Computed values

Formula	Symmetry	System	Theory	Remark	Result
Ti2AlC MAX phase	P63/mmc	Ru substituting for Ti, 1 in 16	r²SCAN+rVV10	-	substitution energy E_sub 1.4 eV
triclinic AlGa6In3P10	P1, No. 1	-	MACE-MPA-0+D3(BJ) (machine-learned potential)	-	modulus of rigidity (Hill average) 38.77 GPa; Young's modulus E in the Hill approximation 100.5 GPa; largest normal-mode wavenumber at the simulation cell's Brillouin-zone center 423.0 cm-1; E_mix (ref. In2Ga3P5 and Al2Ga3P5, both Imm2) 1.786 meV atom⁻¹; Poisson's ratio (Hill) 0.297; Vickers hardness HV from an empirical formula 5.854 GPa
AuCo2Sc4	-	film with its surfaces parallel to the (0001) planes, about 14 Å thick (on the ordered crystal's own axes)	r2SCAN meta-GGA	-	computed band gap 0.0 eV
monoclinic CuP4	P2_1/c, No. 14	(010) face, 7.3 Å film	r²SCAN+D3(BJ)-ATM	-	surface formation energy 0.8 J/m2
monoclinic Co2GeSn	P2_1/c, No. 14	-	HSE06 hybrid DFT	-	mean density of states in a window of roughly ±0.4 eV centred on EF 0.440 states/eV per atom
tetragonal BaLa2Mg3	P4/mmm, No. 123	(101) face, 11.4 Å film	DFT (PBEsol)	-	computed band gap 0.0 eV
hexagonal Co3Si	P6_3/mmc, No. 194	Zn-for-Si substitution (ZnSi), 1 in 6	DFT (PBEsol)	-	mean density of states in a window of roughly ±0.4 eV centred on EF 1.323 states/eV per atom; degree of spin polarisation around EF -48.59 %; total magnetic moment per cell 18.67 μ_B; highest spin moment of any atom 1.162 μ_B
triclinic MgC5P2H16O9Cl2	P-1, No. 2	neutral O vacancy (VO) (site 1 of 9), 70-atom cell, from the pure elements	MACE-MPA-0+D3(BJ) (machine-learned potential)	-	E_f 3.9 eV
orthorhombic BaHSeTeY	Pmmm, No. 47	-	PET-OMAD-S (machine-learned potential)	-	E_mix (ref. BaYSe2H and BaYTe2H, both P4/mmm) 20.26 meV atom⁻¹
rhombohedral AuH2Li	R-3m, No. 166	(11-20) face, 11.0 Å film	DFT-LDA	doubtful: it includes the strain energy of another functional's geometry	surface formation energy 0.5 J/m2
monoclinic Ca2HfSb4Zr	P2/m, No. 10	As-for-Sb substitution (AsSb) (next to 3 Ca, 1 Hf and 2 Zr), 1 in 16	DFT (PBEsol)	-	substitution energy E_sub -0.6 eV
tetragonal Mg5Y	P4/mmm, No. 123	(101) face, 10.0 Å film	HISS	-	computed band gap 0.0 eV
trigonal O6PbRuTe	P312, No. 149	-	r2SCAN meta-GGA	doubtful: it includes the strain energy of another functional's geometry	ΔHf -1.2 eV per atom
tetragonal GaIn3P4	I-42m, No. 121	(100) face, 5.8 Å film	r²SCAN+D3(BJ)-ATM	-	ionisation energy 5.4 eV
tetragonal AlMg4Pt5	P4/mmm, No. 123	neutral Mg antisite on the Al site (MgAl), 40-atom cell	HSEsol	-	mean density of states in a window of roughly ±0.4 eV centred on EF 0.199 states/eV per atom
tetragonal PdPt4Ti5	P4/mmm, No. 123	-	PET-OMat-S (machine-learned potential)	-	cell volume per atom 16 Å3/atom